r²SCAN gives Bi2MnZr6 [P-62m, #189] a shear modulus of 51 GPa and a Young's modulus of 132 GPa. r²SCAN predicts that TiPd [P4/nmm] (no spin) has a shear modulus of 51 GPa and a Young's modulus of 138 GPa. r²SCAN gives monoclinic AgO a shear modulus of 20 GPa and a Young's modulus of 55 GPa. r²SCAN predicts that Na2UO4 [Pccn] has a shear modulus of 33 GPa and a Young's modulus of 84 GPa.